Calculated properties

[TASK] complex of one nitrogen vacancy and 2 hydrogen atoms near the interface of SiO2 on the polar surfaces of GaN, 1.3 Å into the GaN from interface 1, the Ga face, (0001), of GaN against SiO2 (remark: one site in one model; one charge is only metastable; the defect moves or rebonds away from this site; includes a wider rearrangement of the stack; its depth differs with its charge; the same calculation in HSE06 missed its lab check): Fermi level position above the GaN VBM where the stable charge state changes between +1 and 0 = 3.25 eV
[HSE] N vacancy with added H and F near the interface of Al2O3 on GaN(0001), 1.5 Å into the GaN from interface 1, the Ga face, (0001), of GaN against Al2O3 (remark: one site in one model; one charge is only metastable; this method missed its lab check): Fermi level position above the GaN VBM where the stable charge state changes between +1 and 0 = 3.54 eV, Fermi level position above the GaN VBM where the stable charge state changes between -1 and -2 = 3.74 eV
[HSE] Si on Ga's site with added H near the interface of Si3N4 on the polar faces of GaN, 5.9 Å into the GaN from interface 1, the Ga face, (0001), of GaN against Si3N4 (remark: one site in one model; the passivant doesn't stay bonded at the defect; this method missed its lab check): Fermi level position above the GaN VBM where the stable charge state changes between +2 and 0 = 2.43 eV
[HISS] an N vacancy near the interface of Al2SiO5 on GaN(0001), 3.5 Å into the GaN from interface 2, the N face, (000-1), of GaN against Al2SiO5, at a site bonded to 4 Ga (remark: one site in one model; the same calculation in HSE06 missed its lab check): Fermi level position above the GaN VBM where the stable charge state changes between +1 and -1 = 3.82 eV